Calculated properties

At the RPBE level, the (112) surface of LaAuSi (I41md) (remark: on the Si side of (112), nearest to Si) shows a dissociative adsorption barrier of gas-phase N₂ (RPBE) of 1.01 eV and a DFT-RPBE N₂ dissociation barrier relative to the adsorbed molecule of 0.55 eV.
At the r2SCAN+rVV10 level, La₂C₂Te (C2/c) shows a net magnetic moment μ of 0.0 μ_B/atom.
According to PBEsol, Th₂RuPdSb₄ (P4̄m2) has a net magnetic moment μ of 0.0 μ_B/atom.
According to r2SCAN, BaRh₄Al₂P₂(001) surface (I4/mmm) (another termination) has a surface energy γ of 0.9 J/m2.
At the r2SCAN level, Mg2CoNi2Si (C2/m) shows a D_calc of 5.37 g/cc, an E_coh per atom of 4.03 eV/atom and a DOS at E_F of 0.304 per eV per atom.
At the r2SCAN level, DyNi₂B₂ (C2/c) (remark: 4f moments left out) shows a net magnetic moment μ of 0.0 μ_B/atom.
At the HSE06 level, Ca₂AlNbO₆ (R3̄) shows a calculated E_g^dir of 5.15 eV.
At the r2SCAN+rVV10 level, TlAlF₆ (R3̄) shows a m*_DOS,e of 0.70 mₑ, an electron effective mass in the lightest direction of 0.66 mₑ, a m*_e along the heaviest axis of 0.75 mₑ, an interband spacing to the next-higher band at the electron band edge of 5.00 eV, a hole DOS mass of 8.78 mₑ and an effective hole mass m_h* along the direction of smallest mass of 3.42 mₑ.
At the r2SCAN level, Ti₃IrGa₅ (P6̄2m) shows a mean atomic volume of 16 Å^3/atom.
At the LDA level, Nd₃CuAl₅ (P2/m) (compare: mixture) (remark: 4f levels left out) shows a calculated Kohn–Sham gap in the local-density approximation (LDA) of 0.00 eV.
At the r2SCAN level, Rh(HF₂)F₂ (P2₁/c) shows a weighted surface energy of the Wulff shape of 0.33 J/m2, a percentage of total facet area from the dominant form in the equilibrium morphology of 72 % and a formation energy at a particle size of 5 nm of -1.694 eV/atom.
According to HSE06+D3, Bi2Zn5Si4F36 (P-3) has a ΔH_f of -2.7 eV/atom.
According to r2SCAN, spinel ZnGa₂O₄ has a mean atomic volume of 10 Å^3/atom.
At the DFT code (PBEsol) level, Ge: germanium with 1 O, 2 P and 1 H added, and 2 Ge removed, in charge state +1, structure 7e85d5 shows an energy change from the start of -0.16 eV.
At the VASP (PBEsol with hybrid band edges) level, Ga-doped Ge (10^20.15 cm⁻³) grown at 700 °C shows a log10 hole carrier concentration (cm-3) of 20.15, an acceptor transition level relative to the VBM of 0.00817 eV, a log10 of the compensating charge concentration in cm⁻³ of 13.09, a log₁₀ of the solute saturation concentration in cm⁻³ of 20.49 and a solute supersaturation Δμ of -0.217 eV.
According to r2SCAN, CuGaCl4 (P-42c) has a high-frequency dielectric constant ε_∞ (r2SCAN) of 1.84.
In the lab, CaHPO4 (P-1) shows a formation enthalpy of -435.2 kcal/mol (298 K). At the r2SCAN level, CaHPO₄ (Cc) shows a ΔH_f of -2.6 eV/atom.
At the r2SCAN level, Sr₂PdAs (Pmmn) shows a D_calc of 5.25 g/cc, a decomposition energy (negative if stable) of 139 meV/atom, an E_coh per atom of 3.59 eV/atom and a DOS at E_F of 0.62 per eV per atom.
At the r2SCAN level, YBO₃ (R3̄c) shows a D_calc of 4.13 g/cc, a decomposition energy (negative if stable) of 32 meV/atom and an E_coh per atom of 7.11 eV/atom.
At the r2SCAN hyperfine tensors level, the NV⁻ center in 3C-SiC with 0.53% ¹³C and 2.68% ²⁹Si under (+2, +2, +2)% strain shows a number of nuclear spins usable as memories per center of 0.474.
According to PBE, Rb₄Au₇Sn₂(011̄5) surface (R3̄m) (remark: perhaps lowered by a distortion) has a surface energy γ of 0.3 J/m2.
According to PBE, SrAu₂(011) surface (Imma) has a WF of 3.5 eV.
At the r2SCAN level, Ba₅Ta₂O₁₀ (Cm) shows a D_calc of 7.21 g/cc and an E_coh per atom of 6.37 eV/atom.
According to r2SCAN with spin-orbit coupling, tetragonal BiOBr (P4/nmm) has a valence-band-edge spin splitting calculated with r²SCAN of 0.000 meV, a valence-band-edge Rashba constant calculated with r²SCAN of 0.00 eV Å, a r²SCAN spin-splitting energy ΔE at the CBM of 0.000 meV, a Rashba parameter at the conduction band minimum (r2SCAN) of 0.00 eV Å and a valley splitting at the valence band maximum (r2SCAN) of 0.000 meV.